DFT results

gas-phase ligand exchange TiHCpCl2 + AlH3 → TiH2CpCl + AlH2Cl
functional: collision-limit rate theory on ωB97M-V//ωB97X-D3(BJ)
remark: not checked against measurements; no saddle was found, and the real rate may be far lower; the pair may be trapped as a complex
log10 of an upper bound on the rate constant in cm³ molecule⁻¹ s⁻¹ (100 °C, high-pressure limit): -11.6
log10 of an upper bound on the rate constant in cm³ molecule⁻¹ s⁻¹ (200 °C, high-pressure limit): -10.9
log10 of an upper bound on the rate constant in cm³ molecule⁻¹ s⁻¹ (300 °C, high-pressure limit): -10.4
log10 of an upper bound on the rate constant in cm³ molecule⁻¹ s⁻¹ (400 °C, high-pressure limit): -10.1

monoclinic ZrO2 [P21/c], Ag on Zr's site, net spin 1 μB at charge 0 and 0 μB at charge -1
functional: DD-r²SCAN + one-dimensional multiphonon theory with HSE06 coupling
remark: one charge is never the lowest (negative U); the same atoms are lower as another defect; the host also self-traps holes; from an extrapolated curve; near or past the s-wave limit, so it only shows fast capture; such values missed their lab check badly, and real capture can be far faster
direct multiphonon capture cross-section at 300 K (hole capture at charge -1): 1.4e-14 cm²

rock salt AlN with Ga on 12.5% of the cation sites and La on 12.5% of the cation sites, stress-free, one quasi-random Al36Ga6La6N48 cell
functional: DFT-PBEsol
remark: the same calculation in r2SCAN+rVV10 missed its lab check
energy relative to the wurtzite phase: 405.5 meV per formula unit

PdSi [Pnma], freestanding 0.64-nm-diameter nanowire oriented along the [100] direction, 12 atoms per repeat, as Pd6Si6
functional: DFT-r2SCAN
share of the bulk's bonds lost in the ideal cut (bonds of up to 2.93 Å): 37 %
share of undercoordinated atoms in the ideal cut: 92 %

oxygen vacancy (V_O) close to the interface of ZnO(11-20) with amorphous Al2O3, 1.3 Å into the amorphous Al2O3 from interface 2, at a site bonded to 2 Al + 1 Zn, Fermi level at the VBM of ZnO, against O2 molecules
functional: DFT-r2SCAN
remark: one site in one model; not checked against measurements
formation energy (charge 0): 5.57 eV

Ta-terminated (0001) face of θ-TaN, ordered monolayer of the carboxylic acid C19H38O2 (R-COOH → RCOO* + ½ H2, R = octadecyl), 3.84 molecules per nm², 2 per cell
functional: rev-vdW-DF2
remark: this kind of calculation missed its lab check; a carboxylate has bent over, and binds through its carbon too; a packing with broken molecules is lower, so the layer may not last
monolayer thickness (from the uncoated surface's top atom to the molecules', not counting H): 17.7 Å

ferroelectric LiTaO3 [R3c], interstitial Pd
functional: r²SCAN with HSE06 band edges
remark: a further charge may be stable; a lower state may be missing; the guest may have taken a host atom's site
highest stable charge: 4 e
lowest stable charge: 0.00 e

alpha-Al2O3 [R-3c], Hf on Al's site next to Mg on Al's site, charge -1, spin 1/2, about C3 symmetry, nucleus: O with 4 Al at 1.86 to 1.98 Å, 3.37 Å from the atom with the most spin, mean of 3 alike
functional: DFT-HSE06
principal ¹⁷O hyperfine value (smallest in size): -16.6 MHz
principal ¹⁷O hyperfine value (middle in size): -16.6 MHz
principal ¹⁷O hyperfine value (largest in size): -21.1 MHz
core-polarization part of the isotropic ¹⁷O hyperfine coupling: 0.69 MHz